With GLLB-SC, we obtain for GaBP2 (space group P-4m2) an average electron effective mass of 0.26 mₑ.

With DFT-r2SCAN, we obtain for Sn4Ca4Sr3Ba (space group Pm) an average electron effective mass of 0.25 mₑ.

With DFT-HSE06, we obtain for InAl3Ca2O8 (space group Pm) an average electron effective mass of 0.43 mₑ.

Calculations on SnGe2STe2 (space group P3m1) with rSCAN yield an average electron effective mass of 0.24 mₑ.

Calculations on AgLi3I4 (space group I-42m) with DFT (LDA) yield an average electron effective mass of 0.30 mₑ.

Calculations on Y4ScN5 (space group I4/m) with DFT-r2SCAN (remark: doubtful) yield an average electron effective mass of 0.22 mₑ.

Calculations on Pb3ZnS4 (space group P4/mmm) with DFT-HSE06 yield an average electron effective mass of 0.17 mₑ.

With DFT-PBEsol, we obtain for AuRbCsI (space group F-43m) an average electron effective mass of 0.38 mₑ.

Calculations on CdTiTeO6 (space group P312) with r2SCAN+rVV10 yield an average electron effective mass of 0.51 mₑ.

Calculations on Al2Cu2SeSTe2 (space group C2) with DFT (LDA) yield an average electron effective mass of 0.16 mₑ.

Calculations on Sn3Si2Ge (space group Imm2) with DFT-r2SCAN yield an average electron effective mass of 0.13 mₑ.

Calculations on AlAgGeSe3S (space group P1) with DFT-HSE06 yield an average electron effective mass of 0.23 mₑ.